Calculated properties

amorphous SiO2, reaction Si-O + NH3 → Si-NH2 + H-O of one molecule with one Si-O bond, at one 1.65 Å bond picked for a low transition state and for a low product, with the attacked Si bonded to 4 O, and the leaving O to 2 Si at an angle of 157° to the bond, before the molecule comes | r²SCAN+rVV10 (remark: a learned potential made the glass) | atoms-in-molecules (AIM) charge on the Si undergoing attack 3.27 e | partial charge (Bader) on the leaving O -1.64 e
amorphous In-Ga-Zn oxide (In:Ga:Zn = 3:1:2), O atom (bonded to 2 In, 1 Ga and 1 Zn; to 1 In, 1 Ga and 1 Zn without the defect; 3.99 Å from the defect) at an O vacancy holding two H (charge +2; as one H on metal and a hydroxyl; the missing O was bonded to 1 In, 1 Ga and 2 Zn; nearest metals Zn at 1.7 Å, Ga at 2.0 Å, Zn at 2.1 Å, In at 3.0 Å and Ga at 3.4 Å) | LAK on r²SCAN geometries (remark: such values missed their lab check; a learned potential made the glass; includes a lasting rearrangement of the glass) | ¹⁷O QCC (C_Q) 3.97 MHz
TiN(100) (bare) versus OH-terminated a-Al2O3 at 7.2 per nm², initial uptake of bis(tert-butylimido)bis(dimethylamido)molybdenum after the inhibitor 3-hexyne (100 Pa; a full layer wherever it stays), precursor at 10 Pa | transition-state theory on optB88-vdW//r²SCAN+rVV10 (no better than guessing on published processes) (remark: r2SCAN+rVV10 missed its lab check on sticking probabilities; first steps on ideal surfaces, not a film's selectivity; one patch of a glass that a learned potential made; the slab has a lower form; this approach missed its lab check on selectivity; uptake on TiN(100) is rough) | log10 of the uptake rate ratio, TiN(100) versus Al2O3, 150 °C -27.7 | log10 of the uptake rate ratio, TiN(100) versus Al2O3, 250 °C -25.1
AlB2-type NbB2 [P6/mmm] | RPBE + Boltzmann transport (remark: the same calculation in r2SCAN missed its lab check) | a-axis phonon-limited resistivity at 673 K 26.5 μΩ cm | phonon-limited electrical resistivity along c at 673 K 26.0 μΩ cm | phonon-limited electrical resistivity at 673 K, averaged over directions 26.3 μΩ cm
unsupported ultrathin film of alpha-phase Al2O3 (corundum, R-3c) consisting of 8 cation layers parallel to (10-10), indexed on a 4.8 × 4.8 × 13.0 Å cell, 2×1 cell, bare, doped with 1 Y for Al per 123 Å² cell, dopants in the outermost cation layer | LDA on r²SCAN+rVV10 geometries (remark: the same calculation in r2SCAN+rVV10 missed its lab check) | ΔE_seg of Y from the middle of the slab (favorable if < 0) -1.835 eV per Y
4H-SiC, interstitial Ta atom (Ta_i), net spin 1 μB at charge +4 and 0 μB at charge +3 | DD-r²SCAN (remark: the same atoms are lower as another defect; an unsure charge correction) | (3+/4+) level relative to the valence band maximum 0.40 eV | (3+/4+) level's depth below the conduction band minimum 3.11 eV
amorphous In-Ga-Zn oxide (In:Ga:Zn = 2:3:1), Ga atom (neighbours O at 1.82, 1.86, 1.86 and 1.86 Å; nearest metal In at 3.04 Å; 4.83 Å from the defect) at an O vacancy (charge +1; the missing O was bonded to 1 In, 2 Ga and 1 Zn; nearest metals Ga at 1.8 Å, Ga at 2.3 Å, In at 2.3 Å, Zn at 2.8 Å and Ga at 3.4 Å) | HSE06 on r²SCAN geometries (remark: not checked against measurements; a learned potential made the glass; this method's Ga and In couplings were 30 to 70% too small in two measured radicals; the isotropic part lacks core polarization; this form is never the stable one in HSE06) | ⁶⁹Ga Fermi-contact hyperfine constant 41.3 MHz | ⁶⁹Ga principal HFCC (smallest in magnitude) 38.9 MHz | ⁶⁹Ga HFC tensor principal value of intermediate magnitude 39.4 MHz | ⁶⁹Ga HFC tensor principal value of greatest magnitude 45.7 MHz
amorphous In-Ga-Zn oxide (In:Ga:Zn = 2:1:3), O atom (bonded to 1 In, 1 Ga and 1 Zn; 3.24 Å from the defect) at an O vacancy holding one H (charge +1; as H on metal; the missing O was bonded to 2 In, 1 Ga and 1 Zn; nearest metals In at 2.1 Å, In at 2.3 Å, Ga at 2.3 Å, Zn at 3.0 Å and Zn at 3.4 Å) | HSE06 on r²SCAN geometries (remark: such values missed their lab check; a learned potential made the glass) | ¹⁷O QCC (C_Q) 4.73 MHz
hydroxylated m-HfO2(-111) slab with 2.3 singly coordinated and 2.3 bridge-bonded OH groups per nm² of surface, Cl atom (in Cl3Zr; bonded to Zr) of the adsorbed product of the step O-H* + ZrCl4 → O-ZrCl3* + HCl, coverage 0.76 per nm² | PBEsol ΔSCF on r²SCAN+rVV10 geometries (remark: not checked against measurements; the product may have lower forms) | Cl 2p3/2 binding energy shift relative to Cl bonded to Zr in gas-phase ZrCl4 -2.26 eV
removal of SH from gaseous P(SH)2 to leave P(SH) | PBE0-D3(BJ)//ωB97X-D3(BJ) (remark: not checked against measurements; a ground state's spin is unsure) | bond dissociation energy D_0 2.80 eV
O vacancy near the interface of monoclinic HfO2(001) on amorphous SiO2, 6.0 Å into the amorphous SiO2 from interface 1, total charge +1, reaction: Si-H-Si → Si-Si + H on a nearby anion | r²SCAN + transition-state theory with a kT/h prefactor (remark: one path at one site in one model; not checked against measurements) | log10(k_f/s⁻¹) with zero-point energy correction at 125 °C -11.7 | log10(k_f/s⁻¹) with zero-point energy correction at 400 °C -1.4 | common logarithm of the zero-point-corrected back-reaction rate in s⁻¹ at 125 °C -1.9 | common logarithm of the zero-point-corrected back-reaction rate in s⁻¹ at 400 °C 4.4
gaseous BMe2(NH3), name: amminedimethylboron | CCSD(T)//ωB97X-D3(BJ) (remark: not checked against measurements) | vertical IE 5.48 eV | adiabatic ionization potential 4.59 eV
a-Si3N4 surface bearing 4.3 NH2 groups and 4.3 NH groups per nm², reaction C2H3O2* + H2O → AcOH + OH* at a full inhibitor layer of acetic acid (bound by AcOH + NH2* → C2H3O2* + NH3; 4.3 per nm²), 1.16 nm² cell | r²SCAN+rVV10 (remark: this method missed its lab check on layers' densities and losses; its edge-sharing tetrahedra may be unusually reactive; one patch of a glass that a learned potential made; the saddle covers only part of the step; the slab has a lower form; the top comes before the co-reactant splits) | activation barrier from the adsorbed state 0.91 eV | transition-state energy relative to the separated reactants 0.27 eV
first intermediate in the cleavage of the Ge–Si bond of the SiGe cluster model GeH2(OH)-SiH3 by OH⁻ in water, 3 further explicit waters, etchant at 1 mol/L, associative path; at this point: adduct | ωB97M-V/SMD//B3LYP-D4 | Wiberg bond order (WBO) of the germanium–silicon bond to the leaving group 0.96 | central Ge atomic charge (IAO) 0.65 e | intrinsic atomic orbital (IAO) charge of the departing silicon 0.37 e
adsorbate reaction HBr* + O* ⟶ OH* + Br* on the (321) surface of molybdenum | harmonic transition-state theory on optB88-vdW//rev-vdW-DF2 (remark: the same calculation in rev-vdW-DF2 missed its lab check on barriers) | log₁₀(k_1/s⁻¹), forward step, per site with θ = 1 for each adsorbed reactant, T = 200 °C 11.9 | log₁₀(k_1/s⁻¹), forward step, per site with θ = 1 for each adsorbed reactant, T = 300 °C 12.0 | log₁₀(k_1/s⁻¹), forward step, per site with θ = 1 for each adsorbed reactant, T = 400 °C 12.1 | common logarithm of the rate constant of the back reaction in s⁻¹ per site, at 300 °C and unit coverages -4.2
reaction Ta(CO)* → Ta* + CO* on N-terminated ε-TaN(10-11) | rev-vdW-DF2 (remark: this method missed its lab check) | activation energy from the adsorbed reactant 1.11 eV